Simulation summary

Calculations on a vacancy of Ga in zinc-blende GaAs (F-43m) (charge -2, spin 1/2, about C3v symmetry, nucleus: As with 3 Ga at 2.43 to 2.44 Å, 3.7 Å from the atom with the most spin, mean of 3 alike) with DD-PBE0 on HSE06 geometries (remark: sensitive to the k-mesh; the isotropic part lacks core polarization) yield an isotropic ⁷⁵As hyperfine coupling a of 59.3 MHz and an axial ⁷⁵As hyperfine coupling b (A∥ = a + 2b) of 10.2 MHz.
With HSE, we obtain for the (P_Si–As_Si) defect complex in α-quartz silicon(IV) oxide (P3221, #154) (charge -1, spin 1/2, about C1 symmetry, nucleus: As with 3 O at 1.82 to 2.07 Å, part of the defect and with the most spin) (remark: this charge is never the stable one; the isotropic part lacks core polarization; in a test radical the isotropic part was over 25% off the all-electron value) an isotropic ⁷⁵As hyperfine coupling a of -77.5 MHz and an axial ⁷⁵As hyperfine coupling b (A∥ = a + 2b) of 302 MHz.